First-principles data

Rb2LiSbCl6 (space group Fm-3m); DFT-HSE06; theoretical min. direct gap 4.19 eV; theoretical band-gap energy (incl. SOC) 3.51 eV; theoretical lowest direct bandgap including spin-orbit interaction 4.08 eV
hexagonal Ta$_3$InC$_2$ (space group P6$_3$/mmc); DFT-r2SCAN; imaginary part of the interband dielectric function at 0.5 eV 40; imaginary part of the interband dielectric function at 0.75 eV 37; imaginary part of the interband dielectric function at 1 eV 33; imaginary part of the interband dielectric function at 1.25 eV 28; imaginary part of the interband dielectric function at 1.5 eV 29; imaginary part of the interband dielectric function at 2 eV 27
cubic barium hexafluorogermanate (BaGeF$_6$) (space group Fm$\bar{3}$m); DFT-HSE06; theoretical VBM–CBM gap 8.67 eV
Tl2Ca4O6(CO3) (space group Imm2); DFT-r2SCAN; number of electrons in occupied 6s states per Tl atom 0.8; barycentre of the filled part of the Tl 6s band referenced to the valence band edge E$_v$ -5.28 eV; number of electrons in occupied 6p states per Tl atom 0.8; barycentre of the filled part of the Tl 6p band referenced to the valence band edge E$_v$ -3.00 eV; number of electrons in occupied 2p states per C atom 1.3; barycentre of the filled part of the C 2p band referenced to the valence band edge E$_v$ -6.88 eV
Nd2(C2O4)(HPO3)2·4H2O (space group P-1); DFT-r2SCAN; elastic stiffness C24 7.2 GPa; elastic stiffness C25 4.1 GPa; elastic stiffness C26 -12.9 GPa; elastic stiffness C34 5.3 GPa; elastic stiffness C35 12.1 GPa; elastic stiffness C36 -3.5 GPa
triclinic FeSn$_2$F$_6$ (space group P$\bar{1}$); r2SCAN+U+rVV10; ∂E$_g$/∂p -57.8 meV/GPa; theoretical derivative of the band gap with respect to ln V 1.48 eV; theoretical slope of the minimum direct gap vs. ln(V/V$_0$) 1.40 eV; fractional change in magnetic moment per fractional change in volume 0.00; B 25.7 GPa
Y3RuAl3Ge2 (space group P-62m); DFT-r2SCAN; average imaginary part of the interband relative permittivity (800–2500 nm) 18
monoclinic Na$_2$SrCeO$_4$ (space group P2/m); DFT-HSE06; theoretical min. direct gap 4.18 eV; theoretical band-gap energy (incl. SOC) 4.04 eV
MgZrN2 (space group Pnma); DFT-r2SCAN; magnitude of e²qQ/h at the Zr site 13.3 MHz; maximum zirconium nuclear quadrupole resonance (NQR) frequency 3.61 MHz
KTlO (space group C2/m); DFT-r2SCAN; m$_e$* at 13° from a 0.35 m0; electron effective mass m$_e$* at 13° from the (001) normal 0.47 m0; m$_e$*[010] 0.51 m0
trigonal Ba$_3$CrSb$_2$O$_9$ (space group P$\bar{3}$m1); DFT-r2SCAN; T$_C$ 172 K; T$_{MF}$ 238 K; Curie–Weiss temperature 238 K; spin wave (SW) bandwidth W$_{SW}$ 51 meV
YRhTeO6 (space group P-31c); r2SCAN shifted to the HSE06 gap; RI at 589 nm (polarization ⊥ c) 2.16; refractive index at 589 nm for light polarized along c 1.99